Simulation summary

PBE+D3 predicts that Sr(N3)2 (Fddd) has an electronic dielectric constant of 2.95.
r²SCAN+U+rVV10 with independent particles and HSE06's gap gives Sr2CuO2Br2 (I4/mmm) (on the r2SCAN+U+rVV10 structure) an electronic dielectric constant of 3.93.